r2SCAN predicts that Ge<sub>3</sub>N<sub>4</sub> (P-3m1) has a density of 5.79 g/cm³, an energy above competing phases of 84 meV/atom and a cohesive energy of 4.48 eV/atom. In the lab, Ge3N4 (hexagonal) shows a density of 5.25 g/cm³ (powder, 298 K).
r2SCAN predicts that MnFeIr (Cmcm) has a density of 12.52 g/cm³, an energy above competing phases of 111 meV/atom, a cohesive energy of 5.21 eV/atom and a states at Fermi level of 0.45 per eV per atom.
r²SCAN+rVV10 predicts that Ag<sub>2</sub>ZnSb (P-1) has a density of 8.60 g/cm³, an energy above competing phases of 31 meV/atom, a cohesive energy of 2.71 eV/atom and a states at Fermi level of 0.23 per eV per atom.
r2SCAN predicts that Ti6IrCu (Fm-3m) (no spin) has a density of 7.16 g/cm³, a cohesive energy of 5.10 eV/atom and a states at Fermi level of 1.339 per eV per atom.